Computed values

Calculations on inward migration of S at Si-terminated C49-TiSi2(021) (axes a < c < b, 1.2 S atoms/nm², from its most stable site up to 2.37 Å deep to that 2.37 to 4.73 Å deep) with rev-vdW-DF2 + harmonic transition-state theory (remark: not checked against measurements; the real surface would probably be partly covered by its own adatoms; a host atom moved far off its site; metastable, as a structure with a displaced host atom lies over 1 eV lower) yield a log10 k (k in s⁻¹) at 200 °C of -17.7, a log10 k (k in s⁻¹) at 300 °C of -12.4 and a log10 k (k in s⁻¹) at 400 °C of -8.7. Calculations on inward diffusion of Si at γ-TiAl(110) terminated by Al (indices of the four-atom cell, 1.5 Si atoms/nm², from its most stable site on the surface to that up to 2.15 Å deep) with RPBE + harmonic transition-state theory on rescaled rev-vdW-DF2 geometries and vibrations (remark: not checked against measurements; metastable, as a structure with a displaced host atom lies lower; a whole plane shifted sideways, so it may depend on the slab's size; a lower route may have been missed; rough, as the saddle is mainly a motion of other atoms; the saddle leads to a state with a displaced host atom) yield a log10 k (k in s⁻¹) at 200 °C of -7.7, a log10 k (k in s⁻¹) at 300 °C of -4.3 and a log10 k (k in s⁻¹) at 400 °C of -1.9. Calculations on outward diffusion of O at the Al/Ru-terminated RuAl(110) surface (the most weakly bound atom of an adsorbed layer of 5.3 O atoms/nm² (4 per cell), with the others left on the surface, from its most stable site 2.15 to 4.3 Å deep to that up to 2.15 Å deep) with RPBE + harmonic transition-state theory on rescaled rev-vdW-DF2 geometries and vibrations (remark: not checked against measurements) yield a log10 k (k in s⁻¹) at 200 °C of 1.9, a log10 k (k in s⁻¹) at 300 °C of 3.9 and a log10 k (k in s⁻¹) at 400 °C of 5.2. Calculations on O out-diffusion at the Al/Rh-terminated RhAl(110) surface (O areal density 1.3 nm⁻², from the energetically preferred site 2.15–4.3 Å below the surface to that in the top 2.15 Å) with rev-vdW-DF2 + harmonic transition-state theory (remark: not checked against measurements) yield a log10 k (k in s⁻¹) at 200 °C of 10.4, a log10 k (k in s⁻¹) at 300 °C of 10.9 and a log10 k (k in s⁻¹) at 400 °C of 11.2. With transition-state theory on r2SCAN+rVV10, we obtain for the reaction Ta-O + HCl → Ta-Cl + H-O of one molecule with one Ta-O bond in Ta2O5 with an amorphous structure (one bond selected for low ETS, r = 2.01 Å, CN(attacked Ta) = 5 O, CN(leaving O) = 3 Ta, θ(Ta–O–Ta) = 100° and 141° relative to the bond) (remark: not checked against measurements; a learned potential made the glass; the search is unsure in glasses with a metal; the attacked bond doesn't fully break; no tunnelling or back reaction) a decadic logarithm of the rate coefficient in s⁻¹ for a molecule in the site neighbouring the bond at 400 °C of 10.8, a log10 of the rate in s⁻¹, normalized per bond, at the equilibrium gas loading for 1 bar and 400 °C of 2.7, a decadic logarithm of the rate coefficient in s⁻¹ for a molecule in the site neighbouring the bond at 900 °C of 11.5 and a log10 of the rate in s⁻¹, normalized per bond, at the equilibrium gas loading for 1 bar and 900 °C of 3.9. Calculations on the reaction Ga-O + HF → Ga-F + H-O of one molecule with one Ga-O bond in Ga2O3 with an amorphous structure (one typical bond, r = 1.84 Å, θ(Ga–O–Ga) = 99°/129° to it, nearest neighbors of attacked Ga: 5 O, of leaving O: 3 Ga) with transition-state theory on r2SCAN+rVV10 (remark: not checked against measurements; a learned potential made the glass; other bonds change too; may be several orders of magnitude too high; the search is unsure in glasses with a metal; the attacked bond doesn't fully break; no tunnelling or back reaction) yield a decadic logarithm of the rate coefficient in s⁻¹ for a molecule in the site neighbouring the bond at 25 °C of -11.1 and a log10 of the rate in s⁻¹, normalized per bond, at the equilibrium gas loading for 1 bar and 25 °C of -11.1. Calculations on the reaction Si-H + H2 → Si-H + H2 of one molecule with one Si-H bond in Si52N56H16 model of Si-rich a-SiN:H with 13% hydrogen content (at one 1.49 Å bond picked for a low transition state, with the attacked Si bonded to 1 H, 2 N and 1 Si, and the leaving H to 1 Si) with transition-state theory on r2SCAN+rVV10 (remark: not checked against measurements; the glass is a bond-switching model; other bonds change too; may be several orders of magnitude too high; no tunnelling or back reaction) yield a decadic logarithm of the rate coefficient in s⁻¹ for a molecule in the site neighbouring the bond at 25 °C of -21.9 and a log10 of the rate in s⁻¹, normalized per bond, at the equilibrium gas loading for 1 bar and 25 °C of -24.7. Calculations on inward diffusion of H at the TiN(100) surface (H coverage 1.4 atoms/nm², from the most stable subsurface site up to 2.15 Å deep to the most stable site at 2.15–4.3 Å depth, tunneling neglected) with r2SCAN+rVV10 + harmonic transition-state theory on rescaled rev-vdW-DF2 geometries and vibrations (remark: not checked against measurements) yield a log10 k (k in s⁻¹) at 200 °C of 2.1, a log10 k (k in s⁻¹) at 300 °C of 4.0 and a log10 k (k in s⁻¹) at 400 °C of 5.4.